Simulation summary

When Rb2CaGeBr6 in Fm-3m is calculated with r²SCAN+rVV10, the V/N is 34.5 A^3/atom. We ran r2SCAN on MgPtAu2O4 in P2/m and found that its B/G is 3.18, its longitudinal sound velocity v_L is 4.46 km s⁻¹, its transverse sound velocity is 2.10 km s⁻¹, its mean acoustic wave velocity is 2.36 km s⁻¹, its Debye temperature θ_D is 301 K and its minimal lattice thermal conductivity (k_min) is 0.88 W m-1 K-1. When VW2B2 in P4/mbm is calculated with r2SCAN, the ΔH_f is -0.56 eV/atom. We ran r2SCAN on Sc3NiPd2Al3 in P-62m and found that its width of the hyperbolic region is 0.00 eV and its mean imaginary part of the interband dielectric function from 800 to 2500 nm is 28. We ran r2SCAN on Rh6Zn5Si in Immm and found that its resistivity × MFP, worst axis is 11.0 ×10⁻¹⁶ Ω m². We ran r2SCAN on FeCo2RhN in P4/mmm and found that its interband contribution to ε_2 at 3 eV is 14 and its interband contribution to ε_2 at 5 eV is 8.2. When ordered Ag3In0.2Ga0.8 in P4/mmm is calculated with r2SCAN, the interband contribution to ε_2 at 0.5 eV is 47, the interband contribution to ε_2 at 0.75 eV is 26, the interband contribution to ε_2 at 1 eV is 34, the interband contribution to ε_2 at 1.25 eV is 25, the interband contribution to ε_2 at 1.5 eV is 12 and the interband contribution to ε_2 at 2 eV is 4.6. We ran r²SCAN+U on Fe7(P6TeO24)(PO4)6 in P1 and found that its first-neighbor distance r(P–O) is 1.50 angstrom, its first-neighbor distance r(Te–O) is 1.89 angstrom and its first-neighbor distance r(Fe–O) is 1.91 angstrom. When FeCuAl2 in P4/mmm is calculated with r2SCAN, the log-log slope of magnetic moment versus volume is 3.00 and the incompressibility K is 135 GPa. When quadruple perovskite PrCu3Fe4O12 is calculated with r2SCAN, the ⟨μ_spin(Fe)⟩ including induced moments is 4.67 Bohr magnetons. When Sc6Sb2Te3Se in C2/m is calculated with r2SCAN, the DOS(E_F) (with SOC) is 0.48 per eV per atom. We ran r2SCAN on La4MgZn2 in R-3m and found that its 5d orbital population per La atom (occupied states) is 2.6, its lanthanum 5d band centre (filled states only, Fermi level at zero) is -1.12 eV, its 4f orbital population per La atom (occupied states) is 0.1, its lanthanum 4f band centre (filled states only, Fermi level at zero) is -0.64 eV, its 3d orbital population per Zn atom (occupied states) is 9.9 and its zinc 3d band centre (filled states only, Fermi level at zero) is -6.96 eV. We ran r2SCAN on cadmium germanium nitride in Pna21 and found that its 2p orbital population per N atom (occupied states) is 4.5 and its occupied N 2p band center relative to the valence band maximum is -2.58 eV. We ran r²SCAN+U shifted to the HSE06 gap on CsMo4O4(P3O10)(P2O7)2 in P-1 and found that its n(589 nm) at 30° from the b axis is 1.71, its refractive index at 589 nm at 36° to the c axis is 1.73 and its real part of the refractive index at 589 nm with the electric field 23° off the a axis is 1.86. When PtZr6N4 in Cmcm is calculated with r2SCAN, the ΔH_f is -1.66 eV/atom. When SrHg(SeO3)2 in R-3 is calculated with r2SCAN, the V/N is 15.8 A^3/atom. When caesium platinide in P63/mmc is calculated with r2SCAN, the in-plane electron effective mass m*_ab is 1.0 m_e and the m_e*[001] is 0.28 m_e. We ran r2SCAN on Zr3Rh2CuAl3 in P-62m and found that its perceptual lightness L* is 81, its a* value is -2, its colour coordinate b* is 4 and its colour coordinate C* (CIELAB) is 4. We ran r2SCAN on V2Ni5Pt5 in C2/m and found that its single-crystal elastic constant C46 is 1.3 GPa. When BeCl2·4H2O in P21/c is calculated with HSE06, the calculated electronic band gap is 6.88 eV. We ran r2SCAN on CaPrO(BO3) in Pnma and found that its V/N is 14.2 A^3/atom. We ran r2SCAN on LuHSe in P-6m2 and found that its energy above the hull (EAH) is 0.0 meV/atom, its cohesive energy is 4.62 eV/atom and its density is 9.12 g/cm^3. When Sc3MgNi2 in P4/mmm is calculated with r2SCAN, the first-neighbor distance r(Sc–Ni) is 2.69 angstrom and the minimum Mg–Mg interatomic distance is 3.16 angstrom. We ran r²SCAN+rVV10 on CaY2Te3 in P-3m1 and found that its unscreened intraband plasma energy is 3.24 eV, its smallest principal Drude plasma energy ħω_p is 1.54 eV, its first (lowest) plasmon energy is 1.88 eV, its above-plasmon transparency window width is 0.00 eV, its localised surface plasmon Q factor (−ε_1/ε_2) for 633 nm light is 0.26 and its opaque-surface solar absorptance α_sol is 55 %.